Computed values

Crystal & Symmetry & Method & Remark & Result \\
\hline
Ba8 O24 Ti7 Zr1 & I4mm & r²SCAN & - & electron DOS mass mde 1.7 m_e; NC (300 K) 5.3e+19 per cm³; energy difference between the first and second conduction bands 0.29 eV; effective mass of holes 1.7 m_e; m*_DOS,h 3.4 m_e; effective valence band density of states (300 K) 1.6e+20 per cm³ \\
Ag9 N1 O11 Si2 & P1 & r²SCAN & - & hole effective mass along a direction 14° from [111] 3.4 m_e; mh at 10° to [100] 7.8 m_e; hole effective mass along a direction 18° from [01−1] 20 m_e \\
In1 Pd3 Sb2 & Cmcm & r²SCAN & - & formation energy per atom -0.5 eV/atom \\
Ca1 Cu9 Ge4 & I4/mcm & r²SCAN & - & L* (CIELAB colour) 85; a* coordinate in CIELAB color space -2; colour coordinate b* 8; metric chroma C*ab 8 \\
Co3 Ga5 Y2 & Ibam & r²SCAN & - & N(EF) 0.37 per eV per atom \\
Al1 Ga2 Zn9 & P4/mmm & r²SCAN & - & Zn 3d partial density of states at the Fermi level per eV per Zn atom 0.011; Ga 4s partial density of states at the Fermi level per eV per Ga atom 0.072; Ga 4p partial density of states at the Fermi level per eV per Ga atom 0.40; Al 3p partial density of states at the Fermi level per eV per Al atom 0.41 \\
F5 Ni3 O1 & P1 & r²SCAN+U & - & C44 44.8 GPa; C55 56.2 GPa; C66 76.6 GPa; C14 8.8 GPa; C15 -17.6 GPa; C16 10.2 GPa \\
Ba3AgRu2O9 & P-3m1 & r²SCAN & - & formation energy per atom -1.9 eV/atom \\
Al1 N1 Nb1 Ti1 & P-6m2 & r²SCAN & - & shear modulus μ 115 GPa; Young's modulus 286 GPa; transverse contraction ratio 0.24; mass per unit volume 5.56 g/cm3; K 184 GPa; AU 0.13 \\
Pd1 S8 Ti4 & F-43m & r²SCAN & - & shortest Pd–S distance 2.31 Å; shortest Ti–S distance 2.43 Å \\
Al1 Ba2 Ni2 & C2/c & r²SCAN & - & optical reflectivity R at 450 nm 51 %; optical reflectivity R at 550 nm 53 %; optical reflectivity R at 633 nm 55 %; optical reflectivity R at 650 nm 55 % \\
TaVWMo & F-43m & r²SCAN & - & volume per atom 16 A^3/atom \\
Ge2 La1 Rh5 & Immm & r²SCAN & - & average La Bader charge 1.61 e; average Rh Bader charge -0.45 e; average Ge Bader charge 0.31 e \\
Mo2 S2 Se4 W1 & P3m1 & r²SCAN+rVV10 & - & S 3p PDOS per atom integrated over occupied states 4.3; mean energy of the filled sulfur 3p states measured from the valence band edge -4.24 eV \\
C14H16MnN2O6 & P2_1/c & r²SCAN+rVV10 & - & pressure derivative of the band gap -98.7 meV/GPa; calculated bandgap volume deformation potential αV 1.62 eV; calculated V(∂Eg^dir/∂V) 1.25 eV; d ln M/d ln V -0.02; K 16.4 GPa \\
SrPb2Br6 & C2/m & r²SCAN+rVV10 shifted to the HSE06 gap & - & 589 nm refractive index along an indicatrix axis inclined at 44° to a 2.11; refractive index at 589 nm at 42° to the c axis 2.15; refractive index along the b axis at 589 nm 2.16 \\
silver zinc diphosphate & P4_2/mnm & r²SCAN & - & electron eff. mass (ab plane) 0.47 m_e; electron effective mass along c 0.44 m_e \\
Fe2 Ga1 Ni1 & P4/mmm & r²SCAN & - & shortest Fe–Fe distance 2.50 Å; shortest Ni–Ga distance 2.50 Å \\
Ba2 Br1 O3 Sc1 & P4/nmm & r²SCAN & - & CBM effective mass 0.77 m_e \\
Au1 La1 Mg2 Sn1 & I4mm & r²SCAN & - & formation energy per atom -0.7 eV/atom \\
Al1 Ca1 Ge2 & P-3m1 & r²SCAN & - & volume per atom 22 A^3/atom \\
Cs1 O4 Pa1 Rb1 & I4mm & r²SCAN & - & Cs 5p PDOS per atom integrated over occupied states 5.9; mean energy of the filled cesium 5p states measured from the Fermi level -7.00 eV; Rb 4p PDOS per atom integrated over occupied states 5.9; mean energy of the filled rubidium 4p states measured from the Fermi level -9.75 eV; Pa 6d PDOS per atom integrated over occupied states 1.7; mean energy of the filled protactinium 6d states measured from the Fermi level -2.73 eV \\
HfTa3C4 & Pm-3m & r²SCAN & - & electric field gradient Vzz at Hf 0.00 ×10²¹ V/m²; electric field gradient Vzz at Ta 5.03 ×10²¹ V/m²; ηQ(Ta) 0.00; absolute value of eQV_zz/h at the tantalum nucleus 385 MHz; max. NQR freq. (Ta) 82.6 MHz \\
In3 Ir1 Na1 & Cmmm & r²SCAN & - & average interband ε₂ between 800 and 2500 nm 27 \\
Ba1 F6 Rb1 V1 & P3m1 & r²SCAN+U & - & absolute value of eQV_zz/h at the barium nucleus 20.1 MHz; max. NQR freq. (Ba) 10.1 MHz; electric field gradient Vzz at V 9.27 ×10²¹ V/m²; ηQ(V) 0.00; absolute value of eQV_zz/h at the vanadium nucleus 11.6 MHz; max. NQR freq. (V) 2.50 MHz \\
Fe2 Ga1 Ti3 & P4/mmm & r²SCAN & metallic, and in good metals electrons carry most of the heat & Pugh ratio (K/G) 1.70; compressional wave velocity 6.00 km/s; speed of sound (transverse waves) 3.45 km/s; average acoustic velocity 3.83 km/s; T_Debye 471 K; κL,min 1.2 W m-1 K-1 \\
C1 Ga2 V4 & Fd-3m & r²SCAN & - & V 3d partial density of states at the Fermi level per eV per V atom 0.56; Ga 4s partial density of states at the Fermi level per eV per Ga atom 0.004; Ga 4p partial density of states at the Fermi level per eV per Ga atom 0.063; C 2p partial density of states at the Fermi level per eV per C atom 0.053 \\
Ca1 Pb4 Se5 & I4/mmm & r²SCAN+rVV10 shifted to the HSE06 gap & - & ordinary refractive index at 589 nm 4.94; refractive index at 589 nm for light polarized along c 4.49 \\
H4 K1 Li1 Na2 & Cmcm & r²SCAN & - & absolute value of eQV_zz/h at the sodium nucleus 0.122 MHz; max. NQR freq. (Na) 0.063 MHz; electric field gradient Vzz at Li 0.074 ×10²¹ V/m²; ηQ(Li) 0.95; absolute value of eQV_zz/h at the lithium nucleus 0.072 MHz; max. NQR freq. (Li) 0.041 MHz \\
Au1 Pd4 Pt1 & P4/mmm & r²SCAN & - & shortest Pd–Pd distance 2.77 Å; shortest Pd–Pt distance 2.77 Å; shortest Au–Au distance 2.79 Å \\
Ca2MgAuN & P4/mmm & r²SCAN & - & shortest Mg–N distance 2.09 Å; shortest Ca–N distance 2.43 Å; shortest Ca–Au distance 3.21 Å \\
Au2 Ba8 Cu1 Rh1 & P2/m & r²SCAN & - & Ba 5d partial density of states at the Fermi level per eV per Ba atom 0.60; Rh 4d partial density of states at the Fermi level per eV per Rh atom 0.11; Cu 3d partial density of states at the Fermi level per eV per Cu atom 0.018; Au 5d partial density of states at the Fermi level per eV per Au atom 0.020 \\